First-principles data

Task: estimate the r2SCAN result for SrSmCuS3 (Pnma, #62) (remark: 4f moments left out).
Answer: magnetization M 0.00 μB/atom

Q: What does r2SCAN give for a (20-21)-oriented YCo5 surface (P6/mmm, #191)?
A: The work function is 3.79 eV.

Q: What does r2SCAN give for ScCu4Au (F-43m, #216)?
A: The formation energy per atom is -0.33 eV/atom.

Task: estimate the r2SCAN result for Zr5C4O (R-3m, #166).
Answer: calculated bandgap 0.00 eV

Q: What does r2SCAN give for the (02-21) surface of Pb4CuV3O12 (P-3)?
A: The valence band maximum below the vacuum level is 4.62 eV.

Q: What does r2SCAN+rVV10 give for RbSbS3 (P21, #4)?
A: The formation energy per atom is -0.66 eV/atom.

Task: estimate the r2SCAN+rVV10 result for Cs2AgNdCl6 (Fm-3m, #225).
Answer: average volume per atom 31.5 Å^3/atom

Q: What does r2SCAN give for KAcO (P4/nmm, #129)?
A: The theoretical density is 3.55 g/cc and the cohesive energy (E_coh) is 4.37 eV/atom.

Task: estimate the r2SCAN result for GaGeO3 (P-31m).
Answer: average volume per atom 12.4 Å^3/atom

Task: estimate the PBEsol result for the (103) surface of YRu5Al7 (Imm2).
Answer: surface formation energy 2.03 J m-2

Q: What does r2SCAN give for Mg3Cr2F12 (P-421m, #113)?
A: The average volume per atom is 11.3 Å^3/atom.

Q: What does PBEsol give for ZnSnF4 (C2/c, #15)?
A: The average volume per atom is 13.2 Å^3/atom.